Computed values

| Formula | System | Theory | Result | measured |
|---|---|---|---|---|
| baddeleyite titania | - | DFT (PBEsol) | lattice constant a 4.783 Å; lattice constant b 4.867 Å; lattice constant c 5.004 Å; density 4.624 g/cm³; mean distance to the nearest neighbour 1.914 Å; β of the conventional cell 100.0 ° | density = 4.72 g/cm³ (akaogiite) |
| hcp iron | P = 6 GPa | DFT (PBEsol) | lattice constant a 2.412 Å; lattice constant c 3.821 Å; density 9.632 g/cm³; mean distance to the nearest neighbour 2.364 Å; mean distance from the Fe site to its 12 nearest neighbours 2.388 Å | Fe (cubic) at ambient pressure: density = 7874 kg/m³ (298 K) |